Simulation summary

Compound & Case & Theory & Remark & Result \\
\hline
a-SiO$_{2}$ (4.1 OH/nm²) & reaction O-H* + Ru(dmpd)2 → O-Ru(dmpd)* + Hdmpd (Ru(dmpd)2 = bis(2,4-dimethylpentadienyl)ruthenium) at a full inhibitor layer of acetic acid (bound by AcOH + OH* → C2H3O2* + H2O; 3.4 per nm²), less one molecule per cell,, surface cell area 1.45 nm² & r2SCAN+rVV10 & not checked against measurements; one patch of a glass that a learned potential made; the separated products may be too high; the slab has a lower form & reaction energy from the separated reactants to the separated products 0.67 eV \\
Mo(110) whose terrace holds 0.9 Cl atoms per nm² & etch step *MoOCl2 + *Cl → MoOCl3(g) (the Mo is an adatom, and takes Cl from the terrace), 1.12 nm² supercell & r2SCAN+rVV10 & not checked against measurements; the open-shell product is less sure & reaction energy including product desorption 6.25 eV \\
reaction CH$_{2}$C(O)O* + O* → CHC(O)O* + OH* on the Ru(10-11) surface & - & optB88-vdW//rev-vdW-DF2 & not checked against measurements & ΔE of reaction with adsorbates at infinite separation 0.65 eV \\